First-principles data

| Compound | Space group | System | Functional | Remark | Result |
|---|---|---|---|---|---|
| tetragonal Ca₅GaGe₂ | I4/mcm | neutral V_Ga defect, supercell size: 32 atoms, reference: pure elements | mBEEF | doubtful: it includes the strain energy of another functional's geometry | formation energy 0.99 eV |
| HgAsP | - | (11-20) surface slab, around 9 Å in thickness, indices relative to the ordered structure's axes | SG4 | - | E_vac − E_CBM 4.32 eV |